First-principles data

r2SCAN gives In3 Ir1 Nb12 (space group Pmmm) a CIELAB lightness L* of 83, a color coordinate a* of 1, a b* value of 3 and a C*ab of 4.
r2SCAN predicts that the 99Ru Mössbauer spectrum of ZrRu2 (space group P63/mmc) has a ⟨δ⟩ relative to Ru metal of 0.17 mm/s.